Computed values

The (001) surface of α-PbF2 in Pnma (3.8 Å film) was studied in LDA, where its electron affinity equals 2.32 eV.
PbSn3O4 in Amm2 was studied in PBE+D3(BJ), where its a-axis length equals 3.924 Å, its lattice constant b equals 7.597 Å, its lattice constant c equals 9.646 Å, its ρ equals 7.245 g cm⁻³, its mean distance to the closest neighbouring atom equals 2.218 Å and its mean layer spacing equals 4.823 Å.
Within revPBE, the (100) Co2ZrSi2 surface in I4/mmm (3.7 Å film) is found to have a DOS within ~0.2 eV of EF of 0.894 states/eV per atom.
Within PBEsol, WSiC2 in P3m1 is found to have an a-axis length of 3.090 Å, a lattice constant c of 5.584 Å, a ρ of 8.484 g cm⁻³, a mean distance to the closest neighbouring atom of 1.931 Å and a min. internuclear distance of 1.878 Å.
Within r²SCAN, Y2TaNbO8 in C2 is found to have a cell volume per atom of 12.3 Å^3/atom.
Within r²SCAN, the (11-20) BaAlSi surface in P-6m2 (8.6 Å film) is found to have a DOS within ~0.2 eV of EF of 0.555 states/eV per atom.
Within PBEsol, Ti3GeO8 in C2/m is found to have a formation energy from the elements of -2.79 eV per atom.
A substitutional gallium impurity at the lead site (Ga_Pb) in PbSiGe2 in R3m (14.3% Ga) was studied in LDA, where its DOS within ~0.4 eV of EF equals 0.126 states/eV per atom.
A two-dimensional structure of moly disulfide (MoS2) was studied in PBEsol, where its electron affinity equals 4.18 eV.
A two-dimensional structure of HfSSe in P21/m (1 layer) was studied in r²SCAN, where its theoretical smallest valence-to-conduction band gap at the same k-point equals 1.141 eV.
A neutral S vacancy (site 1 of 3) in W2S3Se in P3m1 (24-atom cell) was studied in PBE+D3(BJ), where its average outward displacement of the defect's nearest neighbors equals -0.050 Å and its largest displacement magnitude among host-lattice atoms equals 0.060 Å.
Within PBE, KMnFeAs2 in Cmme is found to have a theoretical bandgap of 0.00 eV.
HfNi2Si2 in I4/mmm was studied in revPBE, where its formation energy from the elements equals -0.73 eV per atom.
Within rSCAN, a substitutional bismuth impurity at the zinc site (Bi_Zn) in Li3Zn in Fm-3m (1 in 8) is found to have a DOS within ~0.4 eV of EF of 0.371 states/eV per atom.
Al6As2PSb3 in Cm was studied in HSE06@PBE, where its theoretical bandgap equals 1.00 eV.
Within WC, the (010) orthorhombic indium(II) sulfide surface in Pnnm (10.7 Å film) (remark: doubtful: it includes the strain energy of another functional's geometry) is found to have an E_surf of 0.77 J/m^2.